Calculated properties

* SrMgAu(010) (Pnma), 6.7 Å thin film: DFT-HSE06 electronic density of states near the Fermi level (within about 0.2 eV) 0.479 states/eV per atom
* BaSrPtZn (R3m): rMS-RPBEl electronic density of states near the Fermi level (within about 0.2 eV) 0.636 states/eV per atom
* TiAuAl (I4mm), (100) surface, 8.8 Å film: v2-sregTM electronic density of states near the Fermi level (within about 0.2 eV) 0.787 states/eV per atom
* TiVC (R3m): rVV10 electronic density of states near the Fermi level (within about 0.2 eV) 0.897 states/eV per atom, mean carrier speed at the Fermi energy 2.616 10⁵ m/s
* Ti₄Fe₂As₃, slab cut parallel to the (010) plane, ~11 Å slab cut parallel to {10-10} of the hexagonal parent structure, with Nb occupying the outermost Ti sites: DFT-r2SCAN electronic density of states near the Fermi level (within about 0.2 eV) 0.483 states/eV per atom, electron spin polarization in an energy window around EF -23.15 %, largest local spin magnetic moment μ_spin 2.793 μ_B
* Ba₂TiMnSe₆, slab cut parallel to the (101̄0) plane, roughly 12 Å in thickness, outermost Se sites occupied by S: DFT-r2SCAN electronic density of states near the Fermi level (within about 0.2 eV) 0.195 states/eV per atom, electron spin polarization in an energy window around EF 11.90 %, largest local spin magnetic moment μ_spin 3.108 μ_B
* CaCoSi(100) (P4/nmm), 17.4 Å thin film: DFT (LDA) electronic density of states near the Fermi level (within about 0.2 eV) 0.713 states/eV per atom
* MnNiCu₂(100) (I4̄m2), 7.2 Å thin film: MS-B86bl electronic density of states near the Fermi level (within about 0.2 eV) 0.417 states/eV per atom, electron spin polarization in an energy window around EF -14.92 %, largest local spin magnetic moment μ_spin 4.130 μ_B
* Au₂Ga₂Sn (P6₃/mmc): DFT-HSE06 electronic density of states near the Fermi level (within about 0.2 eV) 0.290 states/eV per atom
* Ti5Te4 (I4/m), (101) surface, 3.4 Å film: vdW-DF3-opt1 electronic density of states near the Fermi level (within about 0.2 eV) 0.940 states/eV per atom
* AlSn₄, slab cut parallel to the (001) plane, roughly 13 Å in thickness, outermost Sn sites occupied by Ge: DFT-PBEsol electronic density of states near the Fermi level (within about 0.2 eV) 0.528 states/eV per atom
* Nb₂C (diniobium carbide) (Pnma), (010) surface, 9.2 Å thin film: r²SCAN+SOC electronic density of states near the Fermi level (within about 0.2 eV) 0.518 states/eV per atom